DFT results

formula & symmetry & case & theory & remark & result \\
\hline
alpha-quartz SiO2 & P3221 & Ge on Si's site & r2SCAN with HSE06 band edges & - & highest thermodynamically stable charge state 0.00 e; minimum stable charge state -2 e \\
polar orthorhombic (Pca21) Hf0.5Zr0.5O2 with Ti on 6.25% of the cation sites & - & (001) film at +1% biaxial strain, one quasi-random Hf15Zr15Ti2O64 cell, uniform polarization reversal through the tetragonal structure & PBEsol & not checked against measurements; the tetragonal structure is distorted & energy of the switched state relative to the initial state, with the dopant sites unchanged 2.2 meV per formula unit; P_sp (half the switching charge along c) 49.5 μC/cm² \\
SiCl4 on clean Ge(100)-p(2×2) with buckled dimers & - & coverage 0.78 per nm², reacted: split into SiCl3 (on Ge) and Cl (on Ge), 1 Si-Cl bond opened & ωB97M-V//r2SCAN+rVV10 & the same calculation in r2SCAN+rVV10 missed its lab check; other products may be lower & E_ads for reactive adsorption from the gas phase (negative if exothermic) -1.92 eV \\
zinc-blende aluminum monophosphide & F-43m, #216 & C interstitial (C_{i}), each chemical potential set to the energy per atom of the pure element & rev-vdW-DF2 with HSE06 band edges & a lower state may be missing; not checked against measurements & ΔH_f (E_F = E_VBM + E_g/2) 4.38 eV; most stable charge state with the Fermi level at midgap 0.00 e \\
reaction Cu(Me-amd)* → Cu* + Me-amd* on Al-terminated θ-CuAl2(001) & - & Me-amd: N,N'-dimethylacetamidinate & optB88-vdW//rev-vdW-DF2 & this method puts whole depositions too far uphill; the surface itself rearranges & ΔE_rxn (species adsorbed separately) -0.37 eV \\
GaS monolayer on a polar α-In2Se3 monolayer & - & commensurate 2×2/√3×√3 heterobilayer, twist angle 30°, strain applied to the polar layer, whose dipole points away from GaS on its 6-fold coordinated face & HSE06 on r2SCAN+rVV10 geometries & not checked against measurements & valence-band offset ΔE_v (GaS minus polar layer) 0.319 eV; GaS VBM with respect to the vacuum level below the polar layer -5.431 eV; E_CBM(GaS) − E_CBM(polar layer) 1.959 eV; energy of the GaS conduction band bottom minus the vacuum energy under the polar layer -2.307 eV \\
Ni & Fm-3m & Cu on Ni's site & RPBE & - & on-site magnetic moment of the solute 0.0 Bohr magnetons; change in total magnetic moment due to the defect -1.0 Bohr magnetons \\
alpha-aluminum(III) oxide & R-3c, #167 & substitutional P impurity at the Al site (P_{Al}), q = +2, defect density 1×10²⁰ cm⁻³, without phonon-carrier scattering, orientational average & HSE06 (partly with r2SCAN force constants) + T-matrix and Boltzmann transport & the same calculation in r2SCAN missed its lab check on dopants that give free carriers; the defect's scattering is probably a little low & phonon thermal conductivity at 300 K with defect-induced force-constant changes but no mass difference 33.4 W/(m K) \\